crystal & symmetry & case & theory & result \\
\hline
CuInMg2S4 & I-42m, tetragonal & - & Boltzmann equation in r2SCAN & κph anisotropy ratio (max/min, 300 K, r2SCAN-BTE) 1.34; κ_lat along the lowest-conductivity axis (T = 300 K, BTE, r²SCAN) 6.73 W m⁻¹ K⁻¹; average frequency-normalised phonon broadening at 300 K at the r2SCAN level 2.4 %; average lattice thermal conductivity at 300 K from the Boltzmann transport equation with r2SCAN 8.24 W m⁻¹ K⁻¹ \\
CaCuO8P2Sr & P-1, triclinic & - & r2SCAN+U & K0 81 GPa \\
pseudocubic P4Si3 & P-43m, cubic & gap: own, wavelength: 589, thickness: 500 & r2SCAN with independent particles and r2SCANh's gap & polarization-dependent absorption edge shift 0.00 eV; absorption coefficient at 589 nm 4.29 per μm; theoretical maximum solar cell efficiency for a film 500 nm thick 25.9 %; IPA optical dielectric constant 10.85 \\
rock-salt CHf & - & - & r2SCAN+rVV10, from the Fermi surface & average Drude plasma frequency 3.75 eV \\
Mn7N2Zn & P4/mmm, tetragonal & - & r²SCAN & density 6.54 g/cc; formation energy ΔEcp relative to the most competing phases -24 meV per atom; cohesive energy per atom 3.72 eV/atom; density of states at the Fermi energy 0.24 per eV per atom \\
FePt2 & I4/mmm, tetragonal & (102)-oriented surface & r²SCAN & vacuum work function 4.88 eV \\
Nb3S6Zn & P6_322, hexagonal & - & r²SCAN & volume per atom 18.2 Å^3/atom \\
Au3Sb4Tm3 & I-43d, cubic & temperature: 300, mass of: Sb, mass: 209.0 & Boltzmann equation in the hybrid HSE06, with Sb's mass set to 209 & HSE06 Boltzmann-transport mean phonon thermal conductivity at 300 K with mass substitution on one element 1.33 W m⁻¹ K⁻¹; lattice thermal conductivity along the most conductive direction at 300 K from the Boltzmann transport equation (HSE06, atomic mass of one element changed) 1.33 W m⁻¹ K⁻¹; lattice thermal conductivity along the least conductive direction at 300 K (BTE, HSE06, atomic mass of one element changed) 1.33 W m⁻¹ K⁻¹; κph along the most conductive direction divided by κph along the least conductive at 300 K (Peierls–Boltzmann equation, HSE06, one element's mass artificially changed) 1.00; HSE06-BTE mean phonon thermal conductivity κph at 300 K with no isotope disorder and the mass of one element substituted 1.34 W m⁻¹ K⁻¹; HSE06-BTE average phonon linewidth normalized by frequency at 300 K with mass substitution on one element 1.42 % \\